Computed values

compound	space group	system	method	remark	defect formation enthalpy ΔHf [eV]
cubic Sc-Rh-Ni compound ScRhNi4	F-43m	neutral Sc-on-Rh antisite (Sc_Rh), 24-atom cell, from the pure elements	PET-OMat-S (machine-learned potential)	-	-1.54
MgZn7S7Se	P3m1	neutral Zn vacancy (site 2 of 7), 48-atom cell, from the pure elements	DFT (LDA)	doubtful: it includes the strain energy of another functional's geometry	4.10
orthorhombic gallium aluminum nitride GaAl7N8	Fmm2	neutral Ga-on-Al antisite (Ga_Al) (site 3 of 4), 64-atom cell, from the pure elements	GAM	doubtful: it includes the strain energy of another functional's geometry	1.30
monoclinic platinum vanadium selenide PtV2Se6	C2/m	neutral Se vacancy (Vac_Se) (next to 3 V), 27-atom cell, from the pure elements	PET-OMat-S (machine-learned potential)	doubtful: it includes the strain energy of another functional's geometry	1.53
tetragonal V-Pd-Zn compound VPd9Zn2	P4/mmm	neutral vanadium-on-Zn antisite, 48-atom cell, from the pure elements	DFT (LDA)	doubtful: it includes the strain energy of another functional's geometry	-0.23
triclinic GeSiC	P1	neutral Ge vacancy (V_Ge) (site 1 of 4), 48-atom cell, from the pure elements	r2SCAN+SOC	doubtful: it includes the strain energy of another functional's geometry	-0.59
tetragonal Ca-La-Bi compound CaLa2Bi9	P4/mmm	neutral La vacancy (V_La), 24-atom cell, from the pure elements	DFT-r2SCAN	doubtful	3.17
monoclinic Sr-Mg-Ag compound Sr3MgAg8	Cm	neutral Mg-on-Sr antisite (Mg_Sr) (next to 12 Ag, 3 Mg and 1 Sr), 36-atom cell, from the pure elements	optB88-vdW	doubtful: it includes the strain energy of another functional's geometry	0.63
tetragonal barium zirconium iron oxide Ba2ZrFeO6	I4/mmm	neutral Ba vacancy (V_Ba), 30-atom cell, from the pure elements	GAM	doubtful: it includes the strain energy of another functional's geometry	7.11
tetragonal Ta-W-Mo compound TaWMo5	I4mm	neutral W vacancy (V_W), 35-atom cell, from the pure elements	r2SCAN+SOC	doubtful: it includes the strain energy of another functional's geometry	3.97
RbH4VO2F4	C2/c	neutral H interstitial, 24-atom cell, from the pure elements	r2SCAN+D3(BJ)	-	1.53
Ag3CuI4	I-42m	neutral Ag vacancy (site 2 of 2), 32-atom cell, from the pure elements	DFT (LDA)	-	-0.25
Ga6AlAs6Sb	R3m	neutral Sb interstitial, 42-atom cell, from the pure elements	DFT-HSE06	doubtful: it includes the strain energy of another functional's geometry	4.49
rhombohedral Y-Rh-Pd-Ga compound YRh2PdGa4	R-3m	neutral Ga vacancy (V_Ga) (10-fold site), 32-atom cell, from the pure elements	DFT-r2SCAN	doubtful	1.35
monoclinic InAl3PAs3	Pm	neutral P self-interstitial (P_i), 32-atom cell, from the pure elements	rMS-RPBEl	doubtful: it includes the strain energy of another functional's geometry	3.14
trigonal Mg3Y3IrCuZn	P3	neutral C in an interstitial position (C_i), 27-atom cell, from the pure elements	DFT (LDA)	doubtful: it includes the strain energy of another functional's geometry	0.61